Computed values

With r2SCAN+D3(BJ), we obtain for Po2As2Se [C2/m] an a-axis lattice constant of 6.982 angstrom, a b-axis lattice constant of 4.033 angstrom, a lattice parameter c of 10.10 angstrom, a mass density of 7.759 g/cm^3, a ⟨d_NN⟩ of 2.851 angstrom and an average distance from As to its 6 nearest neighbors of 2.856 angstrom.
With r2SCAN+SOC, we obtain for the (110) surface of Rh2Pt3 [I4/mmm] (7.7 Å film) a DOS near E_F (about ±0.2 eV) of 1.516 states/eV per atom.
With MACE-MPA-0 (machine-learned potential), we obtain for platinum on the silicon site in diiron silicide [P-3m1, No. 164] (1 in every 12 substituted) a substitutional energy of 1.75 eV.
Calculations on Ta2MgSe2S2 [Pnnm, No. 58] with r2SCAN yield an average distance from Se to its 4 nearest neighbors of 2.646 angstrom.
With PBEsol, we obtain for NiSiO3 [C2/c] a magnetic moment of 0.40 Bohr magnetons per atom.
Calculations on NiTbMg (001) [Cmcm, No. 63] (d_slab = 7.9 Å) with PBEsol yield a ⟨d_NN⟩ of 2.593 angstrom, a distance between the top and bottom atomic planes of the slab of 6.247 angstrom and a min. internuclear distance of 2.413 angstrom.
Calculations on a neutral bromine-site vacancy in InCsBr3 [R-3, No. 148] (30-atom simulation cell, with respect to the elemental phases) with PBEsol yield a formation energy of 2.10 eV.
With r2SCAN, we obtain for GaCuZrSe3 (110) [Cmcm, No. 63] (d_slab = 10.8 Å) a calculated direct band gap of 0.958 eV.
With HSE06, we obtain for Al3IrLa (100) [I4mm, No. 107] (d_slab = 8.6 Å) a calculated band-gap energy of 0.00 eV.
Calculations on Pb3Se2S [Cmcm, No. 63] with PBEsol yield a S-wave velocity of the polycrystalline material of 1.718 km s⁻¹ and a θ_D from elastic constants of 188.8 K.
Calculations on titanium on the scandium site (next to 3 As, 1 Ge and 2 Se) in Sc4GeAs2Se [P2/m, No. 10] (6.25% Ti-doped) with r2SCAN yield a DOS near E_F (about ±0.4 eV) of 0.233 states/eV per atom.
Calculations on BiSn4AsP [P21/m, No. 11] with MACE-MPA-0 (machine-learned potential) (remark: doubtful: it relaxed to a cell whose proportions differ from the given one's by over 8%) yield a formation energy from the elements of 0.01 eV per atom.